First-principles data

- Au₂WS₄ (space group P4̄2m), ε = +3% along [110], all other strain components zero: PET-OMat-S+D3(BJ) (machine-learned potential) energy relative to the unstrained cell 5.027 meV/atom, uniaxial stress, positive in tension 2.164 GPa